DFT results

We ran r²SCAN on monoclinic ordered AlSb$_{0.375}$P$_{0.625}$ (space group No. 5) and found that its ΔE$_f$ is -0.4 eV/atom. We ran mBEEF on orthorhombic Al$_2$MoTi (space group No. 44) (remark: doubtful: it includes the strain energy of another functional's geometry) and found that its ΔE$_f$ is -0.3 eV/atom. When monoclinic CuF$_4$Pb (space group No. 12) is calculated with optPBE-vdW (remark: doubtful: it includes the strain energy of another functional's geometry), the ΔE$_f$ is -2.1 eV/atom. We ran MACE-MPA-0 (machine-learned potential) on tetragonal AgHoTe$_2$ (space group No. 113) and found that its ΔE$_f$ is -0.9 eV/atom. When orthorhombic CuPd$_2$Zr (space group No. 59) is calculated with r²SCAN, the ΔE$_f$ is -0.6 eV/atom. We ran GGA-PBEsol on Ba2SeTe (space group Pmmn) and found that its ΔE$_f$ is -1.9 eV/atom. We ran r²SCAN+D3(BJ) on orthorhombic H$_4$I$_8$LaSc$_3$ (space group No. 44) and found that its ΔE$_f$ is -1.4 eV/atom. When monoclinic Ag$_2$F$_8$Rh (space group No. 12) is calculated with AM05 (remark: doubtful: it includes the strain energy of another functional's geometry), the ΔE$_f$ is -1.2 eV/atom. We ran r²SCAN on rhombohedral ordered Cd$_{0.8}$Zn$_{0.2}$Se$_{0.2}$Te$_{0.8}$ (space group No. 160) and found that its ΔE$_f$ is -0.6 eV/atom. We ran WC on Na3H2I (space group Immm) (remark: doubtful: it includes the strain energy of another functional's geometry) and found that its ΔE$_f$ is -0.6 eV/atom. We ran r²SCAN+rVV10 on triclinic ordered Sc$_2$Hf$_{2.5}$Zr$_{0.5}$Co$_2$ (space group No. 1) (remark: doubtful: it includes the strain energy of another functional's geometry) and found that its ΔE$_f$ is -0.2 eV/atom. When In2SnSe (space group I-42d) is calculated with LDA (remark: doubtful: it includes the strain energy of another functional's geometry), the ΔE$_f$ is -0.2 eV/atom. When monoclinic Ge$_3$Ni$_2$SiTiV (space group No. 12) is calculated with N12 (remark: doubtful: it includes the strain energy of another functional's geometry), the ΔE$_f$ is -0.5 eV/atom. We ran r²SCAN on tetragonal CuScZr$_4$ (space group No. 123) and found that its ΔE$_f$ is 0.0 eV/atom. We ran SevenNet-0 (machine-learned potential) on monoclinic ordered ScZrSe$_{0.5}$S$_{2.5}$ (space group No. 6) and found that its ΔE$_f$ is -1.6 eV/atom. We ran r²SCAN+D3(BJ)-ATM on K3ScTa2O9 (space group P-3m1) and found that its ΔE$_f$ is -2.7 eV/atom. We ran MACE-MPA-0+D3(BJ) (machine-learned potential) on Lu3Sb3TeO12 (space group P1) and found that its ΔE$_f$ is -2.4 eV/atom. When Sn6SiGe3 (space group Imm2) is calculated with r²SCAN, the ΔE$_f$ is 0.1 eV/atom. We ran r²SCAN on monoclinic As$_4$La$_5$P$_2$Y (space group No. 12) and found that its ΔE$_f$ is -1.8 eV/atom. We ran MACE-MPA-0 (machine-learned potential) on LiInSe2 (space group I41/amd) and found that its ΔE$_f$ is -0.8 eV/atom. We ran r²SCAN on CaHgBr2 (space group R-3m) and found that its ΔE$_f$ is -1.8 eV/atom. We ran GGA-PBEsol on orthorhombic Br$_3$ClCs$_2$F$_2$Ge (space group No. 42) and found that its ΔE$_f$ is -1.8 eV/atom. When tetragonal Fe$_4$Pt (space group No. 87) is calculated with r²SCAN, the ΔE$_f$ is -0.2 eV/atom. We ran BEEF-vdW on a free-standing 2D crystal of monoclinic Bi$_2$F$_8$Ni (space group No. 12) (1 layer) (remark: not the ground state; doubtful: it includes the strain energy of another functional's geometry) and found that its ΔE$_f$ is -2.2 eV/atom. When trigonal Ga$_2$Pd$_2$YZn (space group No. 164) is calculated with r²SCAN, the ΔE$_f$ is -0.7 eV/atom. We ran PET-OMat-S (machine-learned potential) on TaWSi4 (space group P4/mmm) and found that its ΔE$_f$ is -0.4 eV/atom. When zinc orthosilicate-V (space group No. 74) is calculated with LDA (remark: doubtful: it includes the strain energy of another functional's geometry), the ΔE$_f$ is -2.3 eV/atom. As measured, Zn2SiO4 (R-3) has a formation enthalpy of -1636.7 kJ/mol, or -2.4233 eV/atom (298 K). When cubic AuCa$_2$Pd (space group No. 225) is calculated with r²SCAN+SOC, the ΔE$_f$ is -0.7 eV/atom. When orthorhombic MoS$_2$Se$_2$Ta (space group No. 26) is calculated with r²SCAN+D3(BJ), the ΔE$_f$ is -1.0 eV/atom. We ran r²SCAN on orthorhombic LaLuNi$_2$Sn (space group No. 65) and found that its ΔE$_f$ is -0.5 eV/atom. We ran r²SCAN on Sc3Pt2 (space group P-3m1) and found that its ΔE$_f$ is -1.2 eV/atom. When LaNi2SbN (space group Cmcm) is calculated with GGA-PBEsol, the ΔE$_f$ is -0.7 eV/atom.